N2SSc3 (P63/mmc, No. 194) / r2SCAN+rVV10 / rigidity modulus 127 GPa / modulus of elasticity in tension 305 GPa